DFT (r2SCAN) run on low-density amorphous structure of InGaZnO4 at 5.53 grams per cubic centimetre, O atom (bonded to 1 In, 1 Ga and 1 Zn; to 1 In, 1 Ga and 2 Zn without the defect; 1.64 Å from the defect) at interstitial H (charge +1; as a hydroxyl; nearest metals Ga at 2.5 Å, In at 2.7 Å, In at 2.7 Å, In at 2.8 Å and Zn at 3.1 Å) (remark: such values missed their lab check; a learned potential made the glass; the sign means little, as η is near 1) finished: ¹⁷O quadrupole coupling C_Q (eQV_zz/h) = 4.04 MHz, EFG tensor asymmetry = 1